{"compound": "Rb2PbNb2O7", "space_group": "Imm2, orthorhombic", "method": "r2SCAN", "theoretical Eg^dir [eV]": 3.60, "theoretical electronic band gap Eg with SOC included [eV]": 3.03}
{"compound": "Cs2ThCl4F2", "space_group": "C2/m, monoclinic", "method": "r2SCAN+rVV10", "number of electrons in occupied 3p states per Cl atom": 5.5, "occupied Cl 3p band center relative to the valence band maximum [eV]": -0.71, "number of electrons in occupied 2p states per F atom": 5.4, "occupied F 2p band center relative to the valence band maximum [eV]": -2.61}
{"compound": "MnAgZn", "space_group": "P4/nmm, tetragonal", "method": "r2SCAN", "product of resistivity and electron mean free path along the least favourable axis [×10⁻¹⁶ Ω m²]": 13.0}
{"compound": "Fe3Al2Si4", "space_group": "Cmcm, orthorhombic", "method": "r2SCAN", "number of electrons in occupied 3d states per Fe atom": 7.2, "occupied Fe 3d band center relative to the Fermi level [eV]": -2.24, "number of electrons in occupied 3p states per Al atom": 2.1, "occupied Al 3p band center relative to the Fermi level [eV]": -5.17, "number of electrons in occupied 3p states per Si atom": 2.8, "occupied Si 3p band center relative to the Fermi level [eV]": -5.03}